According to DFT-PBEsol, BaB2C2 (space group P4/mbm) has a cell volume per atom of 13.0 Å^3/atom.
At the PBE0 level, MnCaSiO5 (space group C2/c) shows a formation energy per atom of -2.58 eV/atom.
According to DFT (r2SCAN), the scandium magnesium silicide Sc2Mg3Si3 (space group P6_3/mcm) has a G of 49 GPa and a Young modulus of 120 GPa.
According to DFT (r2SCAN), Ga2Ti8C4Sb3 (space group R3m) has a volumetric mass density of 5.37 g/cm3, a decomposition energy (negative if stable) of 59 meV/atom, a crystal binding energy relative to isolated atoms of 5.50 eV/atom and a D(E_F) of 0.32 per eV per atom.